Calculated properties

NaAu3ZrTe4 (sodium gold zirconium telluride) (Imm2) | vdW-DF3-opt2 (remark: doubtful: the gap is so narrow that the bands may be inverted) | hole conductivity effective mass (directional harmonic mean) 0.500 m_e
Ge4Si5C3 (P3m1) | DFT-PBEsol | density of states within about 0.4 eV of the Fermi energy 0.161 states/eV per atom